{"formula": "NbW2S4Te2", "sg": "P3m1", "xc": "r²SCAN+D3(BJ)", "remark": "doubtful: it includes the strain energy of another functional's geometry", "heat of formation [eV per atom]": -0.73}
{"formula": "In3Ca", "sg": "Pm-3m", "xc": "DFT (LDA)", "lowest ω_opt(Γ) (< 0 if imaginary) [cm^-1]": 78.44}
{"formula": "C3H5AuClN", "sg": "P21/m", "xc": "vdW-DF3-opt2", "computed energy band gap [eV]": 3.73}
{"formula": "PdCuSc3", "sg": "P2/m", "xc": "SCAN", "remark": "doubtful: it includes the strain energy of another functional's geometry", "heat of formation [eV per atom]": -0.48}
{"formula": "Cr3Ge", "sg": "Fm-3m", "xc": "r²SCAN-L", "DOS within ~0.2 eV of EF [states/eV per atom]": 0.657, "avg. Fermi velocity vF [10⁵ m/s]": 2.352, "electron spin polarization in an energy window around EF [%]": -92.28, "largest single-site spin moment (m_max) [μB]": 1.755}
{"formula": "Y2AsSb", "sg": "R-3m", "xc": "DFT (PBEsol)", "DOS within ~0.2 eV of EF [states/eV per atom]": 0.155, "avg. Fermi velocity vF [10⁵ m/s]": 7.184}
{"formula": "Mg2RuH6", "sg": "Fm-3m", "case": "+2% uniaxial strain along [111], other dimensions held", "xc": "hybrid DFT (HSE06)", "average electron effective mass [m0]": 0.75}
{"formula": "SrHOCl", "sg": "P3m1", "xc": "HSE06+BSE", "binding energy of the lowest Q = 0 exciton [eV]": 0.805, "lowest optically allowed excitonic transition energy [eV]": 5.519, "refractive index at 589 nm including excitonic effects": 1.795}
{"formula": "TaBaO3", "sg": "Pm-3m", "xc": "DFT (PBEsol)", "cell volume per atom [Å³ per atom]": 13.6}
{"formula": "Ge2HfSiO8", "sg": "Pmmm", "xc": "DFT (r2SCAN)", "remark": "doubtful: two programs disagree under PBEsol", "computed minimum direct energy gap [eV]": 2.370}
{"formula": "PtCo4Ni3", "sg": "Pmm2", "xc": "DFT (r2SCAN)", "DOS within ~0.2 eV of EF [states/eV per atom]": 0.890, "electron spin polarization in an energy window around EF [%]": -69.78, "largest single-site spin moment (m_max) [μB]": 2.047}
{"formula": "GaTl2Cs3O6", "sg": "C2/m", "case": "under biaxial strain of +1.5% in the (010) plane", "xc": "HLE16", "average electron effective mass [m0]": 0.43}